Computed values

* Y2CuAl3 (Cm), (010) surface, 6.6 Å film: r2SCAN+SOC work function 3.91 eV
* tin arsenide (100) (I4mm), 5.9 Å thick: DFT-r2SCAN work function 4.85 eV
* magnesium heptaboride (Imma), Hg_B defect (site 1 of 5), site fraction 1/28: BEEF-vdW substitution energy 7.98 eV
* FeNaSO4F (P-1), H_O defect (site 4 of 4), site fraction 1/16: DFT-r2SCAN lattice constant a 5.560 Å, lattice constant b 5.396 Å, lattice constant c 7.146 Å, mean distance from the doped site to its nearest neighbour 1.547 Å, change in volume per atom 0.133 %
* WV6O12 (10-11) (R-3), 11.2 Å thick: DFT-HSE06 magnetic moment 0.63 μB/atom
* ordered Ga0.5Al0.5As0.5Sb0.5 (100) (Pmm2), 10.5 Å thick: DFT (LDA) ionization potential 4.90 eV
* SnBa4F10 (101) (I4/m), 10.3 Å thick: DFT-HSE06 electron affinity 0.73 eV
* Hf3S5Te (P31m): r2SCAN+D3(BJ) hole mass (harmonic mean over directions) 0.459 m_e
* Cs2SrMgBi2 (P-4m2), neutral Cs-on-Sr antisite, 24-atom cell, from the pure elements: DFT-r2SCAN formation energy 2.91 eV
* ordered Zr0.5Ti0.5Se1.5Te0.5 (Pm), Sb_Te defect (next to 2 Ti and 1 Zr), site fraction 1/4: rVV10 substitution energy 1.08 eV
* Ag2Te3Mo3O16 (C2), Vac_O^0 defect (site 4 of 8), 24 atoms/cell: DFT-PBEsol computed widest gap near the Fermi level 1.371 eV, computed gap between filled and empty levels 1.371 eV [lab value: undoped Ag2Te3Mo3O16 (C2): band gap 2.85 eV]
* ZnAg2GeTe4 (I-42m), Br_Te defect, site fraction 1/16: PET-MAD-S 1.6 (machine-learned potential) substitution energy -0.41 eV
* ordered FeSi3.5Ge0.5As1.5P2.5 (P1): DFT-r2SCAN density 4.180 g/cm³, mean distance to the nearest neighbour 2.279 Å, lattice constant a 6.134 Å, lattice constant b 6.334 Å, lattice constant c 8.687 Å, mean distance from Si to its 4 nearest neighbours 2.322 Å
* MgB4 (Pnma), Cu substituting for Mg, 1 in 8: DFT-r2SCAN lattice constant a 5.522 Å, lattice constant b 4.389 Å, lattice constant c 7.299 Å, mean distance from the doped site to its 5 nearest neighbours 2.351 Å, change in volume per atom -0.419 %
* ordered Ba0.5Ca0.5Te2 (P4/nbm): DFT-PBEsol bulk modulus 37 GPa
* AlMn2Si (110) (P4/mmm), 6.1 Å thick: DFT-HSE06 (remark: doubtful: it includes the strain energy of another functional's geometry) surface energy -0.40 J/m2